CuAl2-type Sn2Fe / r²SCAN / modulus of rigidity: 61 GPa / Young's modulus E: 147 GPa
triclinic Al7InMn3PbTe16 (P1) / HSE06 / net magnetization: 0.00 μB per atom